Simulation summary

DFT (r2SCAN) run on LaAg5S4 (space group C2/m) (remark: has imaginary modes) finished: optical dielectric constant = 8.23, index of refraction = 2.87, optical anisotropy Δn = 0.202, reflectance in the transparent region below the gap = 0.233, αel = 37.5 Å³ per formula unit, highest longitudinal-optic (LO) polar mode frequency = 293 cm-1
r2SCAN and r2SCAN+rVV10 run on PtSeS (space group P3m1) finished: optical dielectric constant = 18.8, vibrational part of the static dielectric constant = 1.64, index of refraction = 4.34, optical anisotropy Δn = 0.930, reflectance in the transparent region below the gap = 0.391, αel = 12.1 Å³ per formula unit
hybrid DFT (HSE06) run on Zn2SnGeN4 (space group I-4) finished: optical dielectric constant = 5.79, index of refraction = 2.41, optical anisotropy Δn = 0.020, reflectance in the transparent region below the gap = 0.170, αel = 14.5 Å³ per formula unit
DFT (r2SCAN) run on cubic SnWO4 finished: optical dielectric constant = 4.01, vibrational part of the static dielectric constant = 10.7, index of refraction = 2.00, optical anisotropy Δn = 0.000, reflectance in the transparent region below the gap = 0.112, αel = 11.9 Å³ per formula unit